First-principles data

| Compound | Space group | Case | Theory | Remark | Result |
|---|---|---|---|---|---|
| AlFe₂ | I4/mmm | - | r²SCAN with spin–orbit coupling | - | MCA constant -0.042 MJ/m³; magnetic anisotropy energy (MAE) -0.0049 meV per magnetic atom |
| IrRhSb₆ | C2/m | - | r²SCAN+rVV10 | - | main component Vzz of the EFG tensor at Ir -3.49 ×10²¹ V/m²; Ir-site field-gradient asymmetry parameter 0.07; Ir NQCC (absolute value) 68.9 MHz; highest Ir NQR frequency 34.5 MHz |
| HgMg₂Se₅Zn₂ | I4̄m2 | - | HSE06 with spin–orbit coupling | - | intrinsic Saa(900 K) -642 μV/K; thermopower S (undoped, c direction, 900 K) -1050 μV/K |
| FeNiScZr | P4mm | - | r²SCAN with spin–orbit coupling | - | MCA constant -0.19 MJ/m³; magnetic anisotropy energy (MAE) -0.077 meV per magnetic atom |
| cubic BaF2 | Fm-3m | Mn on Ba's site | r²SCAN with HSE06 band edges | - | (2+/3+) thermodynamic transition level above the valence band edge 0.16 eV |
| TaSe4Cl6 | P-1 | - | r²SCAN+rVV10 | - | energy offset ΔE to the next same-spin valence band 1.26 eV |
| Ag₂BaSe₄Sn | I222 | - | r²SCAN+rVV10 | - | root mean square displacement (RMSD) of Ag along the crystallographic a axis at 298 K 0.153 Å; rms displacement of Ag along the b axis at 298 K 0.187 Å; square root of the c-axis mean-square displacement (MSD) of Ag at 298 K 0.195 Å; root mean square displacement (RMSD) of Ba along the crystallographic a axis at 298 K 0.136 Å; rms displacement of Ba along the b axis at 298 K 0.125 Å; square root of the c-axis mean-square displacement (MSD) of Ba at 298 K 0.112 Å |
| In₆O₁₂Te | R3̄ | In self-interstitial, growth conditions giving the lowest defect formation energy | r²SCAN with HSE06 band edges | further charges may be stable | defect formation energy with EF halfway between the VBM and CBM 0.95 eV |
| AlCrS₄Zn | Imma | - | r²SCAN with spin–orbit coupling | - | μ_orb of Cr (spins ∥ b) -0.016 μB; Cr orbital moment for magnetization along the c axis -0.016 μB |
| Be₂SSe | P4̄m2 | - | r²SCAN | signs depend on the cell's orientation | r13 (ionic) 0.73 pm/V; r51 (ionic) 0.73 pm/V |
| Cs2AuHCl6 | I4/mmm | - | r²SCAN+rVV10 | - | main component Vzz of the EFG tensor at Au -1.48 ×10²¹ V/m²; Au-site field-gradient asymmetry parameter 0.00 |
| La₂S₅Sn | Pbam | Mn replacing Sn, growth conditions giving the lowest defect formation energy | r²SCAN with HSE06 band edges | further charges may be stable | energy of formation for net charge -1 with the electron chemical potential at the VBM 1.24 eV |